DFT results

At the r2SCAN+rVV10 level, a slab model of the monoclinic Hf0.5Zr0.5O2 (-111) surface (P21/c, free-standing, 6 cation layers) (Hf and Zr in alternate planes, with 2 H2O taken up on each face, doped with 1 Ti for Hf per 44 Å² cell, dopants in the second cation layer at the face with the higher vacuum level before doping) (remark: not checked against measurements; sensitive to the arrangement of H) shows a vacuum-level offset relative to its undoped value (high-E_vac face minus low-E_vac face, labelled prior to doping) of 0.18 eV.